Computed values

1. moly disilicide, [1-10] step on the (110) surface, C11b structure, unreconstructed, one layer high, from the vicinal (1 1 -1) surface with terraces 7.8 Å wide, third lowest-energy edge termination in PBEsol at midway chemical potentials, whose least coordinated atom is Mo with 5 neighbours, with 1 fewer Si atom per period than the crystal and its terraces would have, for the Mo atom with 9 neighbours within 3.13 Å: PBEsol atomic shift from the bulk-truncated position perpendicular to the vicinal plane (positive toward the vacuum) -0.06 Å, average change from bulk in the lengths of bonds to neighboring atoms -0.6 %, εd − EF (occupied states only) -2.53 eV
2. gaseous SnMe3(OCH2CF3), name: trimethyl(2,2,2-trifluoroethoxo)tin: r2SCAN-D4//ωB97X-D3(BJ) (remark: not checked against measurements) vertical IP 8.99 eV, IP_ad 8.57 eV
3. Ca and Zr co-doped wurtzite AlN (25% and 25% of cation sites, respectively), single-domain, fully relaxed Al24Ca12Zr12N48 supercell, one special quasi-random structure: LDA (remark: not checked against measurements) C11 217 GPa, C12 133 GPa, C13 108 GPa, C33 127 GPa, C44 78 GPa
4. amorphous oxide with a metal composition of In:Ga:Zn = 2:1:3, O atom (bonded to 3 In; to 4 In without the defect; 2.49 Å from the defect) at interstitial H (charge -1; as a hydroxyl; nearest metals Zn at 2.4 Å, Zn at 2.6 Å, In at 2.7 Å, In at 2.7 Å and Zn at 2.8 Å): r2SCAN (remark: not checked against measurements; a learned potential made the glass; it may ionize in a larger cell; metals trap two of the electrons, and in HSE06 such forms are almost never as stable as charge +1; includes a lasting rearrangement of the glass; without the cell's charged background, about 0.2 eV higher per unit of positive charge; with the core hole its sign may differ) O 1s binding energy shift in the initial-state approximation, relative to the O mean in the pristine film -0.47 eV, defect-induced initial-state shift in the O 1s binding energy of the same atom -0.54 eV
5. low-density amorphous InGaZnO4 (5.24 g/cm³), Ga atom (bonded to 4 O at 1.82 to 1.89 Å) (the higher in coupling of 2 such), quenched sample no. 4, free of defects: HSE06 on r2SCAN geometries (remark: such values missed their lab check; a learned potential made the glass) ⁷¹Ga C_Q 14.4 MHz
6. bare Ru(0001), C atom (in C11H13Hf; bonded to H, 2 C and Hf, and to Ru of the surface; one of 2 alike) of reacted HfCp2Me2 (split into C11H13Hf (on Ru) and CH3 (on Ru)), coverage 0.99 per nm²: PBEsol ΔSCF on r2SCAN+rVV10 geometries (remark: its lab check passed, but had no case like this; other products may be lower) C 1s binding energy (referenced to the Fermi level, calibrated to one measured line) 284.65 eV
7. hydroxylated hexagonal La2O3(0001) at a coverage of 10.0 OH per nm², reaction O-H* + O-HfCl3* → (O)2HfCl2* + HCl (later ligand exchange; following O-H* + HfCl4 → O-HfCl3* + HCl; the grafted Hf is bonded to one O and two OH of the surface), 1.20 nm² surface cell: rev-vdW-DF2//r2SCAN+rVV10 (remark: not checked against measurements) E_rxn to fully separated products 1.87 eV, energy of reaction to the separated products, best of the sites examined 1.60 eV, ΔEr to the adsorbed product state, prior to desorption 1.46 eV, E_des of the gaseous product 0.40 eV
8. F on O's site in amorphous In-Ga-Zn oxide (In:Ga:Zn = 4:1:1), at an O site originally bonded to Zn at 2.02 Å, In at 2.16 Å, In at 2.16 Å, In at 2.39 Å, Fermi level at the conduction band minimum, against ½F2 and ½O2: r2SCAN (remark: a learned potential made the glass; not checked against measurements; one site in one model) ΔEf (charge +1) -1.48 eV
9. polar orthorhombic (Pca21) Hf0.5Zr0.5O2 with Ti on 6.25% of the cation sites, (001) film at 0% biaxial strain, one quasi-random Hf15Zr15Ti2O64 cell: r2SCAN+rVV10 Ti effective coordination number 5.9, mean Ti bond length 2.015 Å, Hf effective coordination number 6.8, mean Hf bond length 2.130 Å, Zr effective coordination number 6.7, mean Zr bond length 2.143 Å
10. amorphous Al2O3 capacitor with Mo(110) electrodes and 6.2 excess O atoms per nm², Al atom (bonded to 6 O at 1.87 to 2.09 Å; bonded to the added O; 3.3 Å into the amorphous Al2O3 from the electrode's outer plane) at interstitial O (3.5 Å into the amorphous Al2O3 from the electrode's outer plane) in a stack: r2SCAN ΔSCF (remark: atoms' shifts narrowly missed their lab check; one small model of the interface; the stack has a lower, rebuilt form; includes a wider rearrangement of the stack; the oxide's binding energies are probably too high) Al 2p binding energy relative to the Fermi level, calibrated to one measured line 75.20 eV
11. tetragonal (P42/nmc) ZrO2 with Al on 6.25% of the cation sites and compensating vacancies on 1.56% of the O sites, clamped to the polar phase's (111) plane at -2% biaxial strain, in its own lowest orientation, one quasi-random Zr30Al2O63 cell: LDA (remark: the same calculation in r2SCAN+rVV10 missed its lab check) average clamped static dielectric constant 37.0, static relative permittivity perpendicular to the film plane, strain held fixed, 4-fold axis inclined about 55° to the normal 44.3, lowest principal static dielectric constant at constant strain 20.8, middle principal static relative permittivity at fixed strain 36.3, maximum principal value of the clamped static dielectric tensor (constant strain) 53.7
12. initially unpassivated tungsten (110) surface with oxygen adsorbed to an areal density of 4.7 atoms/nm², 0.85 nm² surface cell: r2SCAN+rVV10 Bader charge state (average net charge) of newly added O attached to 3 W -1.17 e, mean O-W bond length for added oxygen bonded to 3 W 2.059 Å